Calculated properties

compound	symmetry	case	theory	remark	result
Cu2W	No. 191	fixed TiCu2 cell	HSE06	doubtful	average band velocity magnitude at EF 3.629 10⁵ m/s
copper stannate (CuSnO3)	No. 62	-	LDA+U	-	maximum spin magnetic moment on a single atom 0.747 μ_B
SnZrC2	No. 156	-	PET-OMAD-S (machine-learned potential)	-	isotropic shear modulus μ (Hill approximation) 50.33 GPa; Hill-averaged Young's modulus 134.5 GPa; elastic stiffness c11 229.4 GPa; elastic stiffness c12 113.8 GPa; elastic stiffness c13 91.38 GPa; elastic stiffness c33 193.2 GPa
Cr3N2	No. 166	-	r²SCAN	-	lowest Γ-point phonon frequency excluding acoustic modes (imaginary reported as negative) 138.8 cm⁻¹
CaCuTeF	P4/nmm	-	r²SCAN	-	formation energy -2.05 eV/atom
AlCo7	No. 225	under uniaxial strain of -1.5% in the [001] direction	PBEsol	without LO-TO splitting	top zone-centre optical mode 391 cm⁻¹
In3S	No. 166	-	r²SCAN	-	volume per atom 25.2 Å³/atom
Al2NiPtTi2	No. 187	-	HSE06	-	density of states N(E) averaged over approximately EF ± 0.2 eV 0.535 states/eV per atom
ZnAu2Pt	No. 119	-	HSEsol	-	density of states N(E) averaged over approximately EF ± 0.2 eV 0.198 states/eV per atom; average band velocity magnitude at EF 12.94 10⁵ m/s
CdPt2	No. 164	fixed Pt2Ag cell	PBEsol	-	in-plane ρ0 × λ (⊥ c) 6.555 10⁻¹⁶ Ω m²; ρλ along the c-axis 18.45 10⁻¹⁶ Ω m²
InPd3	No. 194	-	r²SCAN	-	bulk resistivity at room temperature 12.8 μΩ-cm
HgZnS2	P3m1	-	r²SCAN	-	volume per atom 22.6 Å³/atom
HfTi2S2Se4	P3m1	-	r²SCAN	-	density of states N(E) averaged over approximately EF ± 0.2 eV 0.146 states/eV per atom
InGa3P2Sb2	Pm	-	r²SCAN	-	lowest Γ-point phonon frequency excluding acoustic modes (imaginary reported as negative) 24.11 cm⁻¹
ZrPdSn	F-43m	-	LDA	-	calculated VBM–CBM gap 0.53 eV
Mg3RbCs2H9	No. 166	under uniaxial strain of -3% in the [11-20] direction	HSE06	without LO-TO splitting	top zone-centre optical mode 1287 cm⁻¹
AlFeRh2	No. 123	-	r²SCAN	-	calculated VBM–CBM gap 0.00 eV
strontium tellurate (SrTeO4)	No. 166	-	QSGW	-	calculated VBM–CBM gap 2.17 eV
CdMgSSe	No. 156	at a pressure of 6 GPa	AM05	-	directionally averaged hole effective mass (harmonic mean) 0.460 m0
Zn4STe3	R3m	-	PBEsol	-	volume per atom 25.7 Å³/atom
SnMn4Mg4Si2Ge	No. 107	-	r²SCAN	-	net spin moment 1.16 μ_B/atom
Al2MnTe4	No. 121	-	PBEsol	-	volume per atom 30.3 Å³/atom
SnHgCu2Se2Te2	No. 5	-	mBEEF	-	density of states N(E) averaged over approximately EF ± 0.4 eV 0.125 states/eV per atom
Cu4Si	No. 229	-	PBEsol	-	formation energy 0.27 eV/atom